Lu₆Mo₂CrFe₉ (P-3m1, trigonal) by r2SCAN -> density 10.06 g/cm³, cohesive energy 4.60 eV/atom, states at Fermi level 0.636 per eV per atom
CuNOF4 (Cc) by r2SCAN+U -> volume 11.8 Å³/atom
calcium silicofluoride (Fm-3m, cubic) by r2SCAN+rVV10 -> shear modulus 29 GPa, Young's modulus 77 GPa
calcium zirconium selenide (P2/m, monoclinic) by PET-MAD, harmonic, on a structure that the potential relaxed and DFT didn't -> lowest optical phonon at Γ (negative if imaginary) by a learned potential 9 cm⁻¹, highest phonon at Γ without the LO shift by a learned potential 267 cm⁻¹, lowest phonon among the waves that double the cell (negative if imaginary) by a learned potential 3 cm⁻¹, most imaginary phonon (negative, or 0 if there is none) by a learned potential 0 cm⁻¹, top of the phonon spectrum by a learned potential 276 cm⁻¹, mean phonon frequency by a learned potential 145 cm⁻¹
nickel manganite (Cm, monoclinic) by r2SCAN+U -> shear modulus 53 GPa, Young's modulus 145 GPa
Ti₂VCoZnSi (P-4m2, tetragonal) by r2SCAN (remark: the magnetic order is undecided) -> net moment 0.14 μB/atom
MgGa2As2 (R-3m) by r2SCAN+rVV10 -> volume 21.0 Å³/atom
Zn3MnVN4 (P-4) by r2SCAN -> volume 11.8 Å³/atom